Calculated properties

Ba2GeP2 (space group P21/c), for T = 300 K by r2SCAN+rVV10 => cutoff frequency for 50% of the phonon heat transport 37 1/cm, cutoff frequency for 90% of the phonon heat transport 75 1/cm
Ca4SbAsO (space group I4mm), for T = 300 K by DFT-r2SCAN => cutoff frequency for 50% of the phonon heat transport 57 1/cm, cutoff frequency for 90% of the phonon heat transport 204 1/cm
BaMn2O4 (space group P21/m), for T = 600 K by r2SCAN+U => cutoff frequency for 50% of the phonon heat transport 120 1/cm, cutoff frequency for 90% of the phonon heat transport 418 1/cm
inverse spinel NiFe2O4 (space group Imma), for T = 300 K by r2SCAN+U => cutoff frequency for 50% of the phonon heat transport 71 1/cm, cutoff frequency for 90% of the phonon heat transport 177 1/cm
olivine FePO4 (space group Pnma), at 300 K by r2SCAN+U => cutoff frequency for 50% of the phonon heat transport 68 1/cm, cutoff frequency for 90% of the phonon heat transport 163 1/cm
double perovskite NaHoNiWO6, for T = 600 K by r2SCAN+U => cutoff frequency for 50% of the phonon heat transport 50 1/cm, cutoff frequency for 90% of the phonon heat transport 163 1/cm
Lu4Hf3O12 (space group P-1), for T = 600 K by DFT-r2SCAN => cutoff frequency for 50% of the phonon heat transport 51 1/cm, cutoff frequency for 90% of the phonon heat transport 158 1/cm
MgCd2O3 (space group Cmc21), for T = 300 K by DFT-r2SCAN => cutoff frequency for 50% of the phonon heat transport 45 1/cm, cutoff frequency for 90% of the phonon heat transport 99 1/cm
Ca4MgSe5 (space group R-3m), for T = 600 K by r2SCAN+rVV10 => cutoff frequency for 50% of the phonon heat transport 84 1/cm, cutoff frequency for 90% of the phonon heat transport 140 1/cm
CoTaTe2 (space group P3m1), for T = 600 K by r2SCAN+rVV10 => cutoff frequency for 50% of the phonon heat transport 54 1/cm, cutoff frequency for 90% of the phonon heat transport 90 1/cm
Mg4NF5 (space group C2/m), for T = 300 K by DFT-r2SCAN => cutoff frequency for 50% of the phonon heat transport 117 1/cm, cutoff frequency for 90% of the phonon heat transport 427 1/cm
Ca2Co3O8 (space group P-1), for T = 300 K by r2SCAN+U => cutoff frequency for 50% of the phonon heat transport 89 1/cm, cutoff frequency for 90% of the phonon heat transport 215 1/cm
Li2PdO2 (space group Immm), at 600 K by DFT-r2SCAN => cutoff frequency for 50% of the phonon heat transport 94 1/cm, cutoff frequency for 90% of the phonon heat transport 236 1/cm
SrAuScS3 (space group P21/m), for T = 300 K by DFT-r2SCAN => cutoff frequency for 50% of the phonon heat transport 54 1/cm, cutoff frequency for 90% of the phonon heat transport 176 1/cm
YB4 (space group P4/mbm), at 600 K by DFT-r2SCAN => cutoff frequency for 50% of the phonon heat transport 97 1/cm, cutoff frequency for 90% of the phonon heat transport 478 1/cm
KSbO3 (space group Fd-3m), for T = 300 K by DFT-r2SCAN => cutoff frequency for 50% of the phonon heat transport 103 1/cm, cutoff frequency for 90% of the phonon heat transport 349 1/cm
BaPd2O3 (space group I41/amd), for T = 300 K by DFT-r2SCAN => cutoff frequency for 50% of the phonon heat transport 90 1/cm, cutoff frequency for 90% of the phonon heat transport 285 1/cm
LiFeGe2O6 (space group C2/c), for T = 300 K by r2SCAN+U => cutoff frequency for 50% of the phonon heat transport 66 1/cm, cutoff frequency for 90% of the phonon heat transport 163 1/cm
AlPTe4 (space group P-42c), for T = 300 K by r2SCAN+rVV10 => cutoff frequency for 50% of the phonon heat transport 23 1/cm, cutoff frequency for 90% of the phonon heat transport 104 1/cm
ordered Mg0.75Zn0.25O (space group Pm-3m), for T = 300 K by DFT-r2SCAN => cutoff frequency for 50% of the phonon heat transport 82 1/cm, cutoff frequency for 90% of the phonon heat transport 347 1/cm
Cd2ZnO3 (space group Imm2), for T = 300 K by DFT-r2SCAN => cutoff frequency for 50% of the phonon heat transport 54 1/cm, cutoff frequency for 90% of the phonon heat transport 128 1/cm
ScZr3F15 (space group R-3c), for T = 300 K by DFT-r2SCAN => cutoff frequency for 50% of the phonon heat transport 74 1/cm, cutoff frequency for 90% of the phonon heat transport 214 1/cm
Ca3Sc2(SeO3)6 (space group R-3c), for T = 600 K by DFT-r2SCAN => cutoff frequency for 50% of the phonon heat transport 46 1/cm, cutoff frequency for 90% of the phonon heat transport 116 1/cm
MgFeGe2O6 (space group C2/c), for T = 600 K by r2SCAN+U => cutoff frequency for 50% of the phonon heat transport 70 1/cm, cutoff frequency for 90% of the phonon heat transport 201 1/cm